Computed values

[r²SCAN+rVV10] W (110), bare, inhibitor layer of bis(dimethylamino)dimethylsilane (bound by SiMe2(NMe2)2 → SiC4H12N* + C2H6N*), surface cell area 1.48 nm², 0.7 molecules nm⁻²: mean Si–W bond distance between adsorbate and surface = 2.68 Å, mean N–W bond distance between adsorbate and surface = 2.27 Å, mean Bader charge of the largest adsorbed fragment of a molecule = -0.34 e, inhibitor-induced change in the dipole moment of the cell, relative to the uninhibited surface, positive if its positive end points away from the surface = 1.05 e Å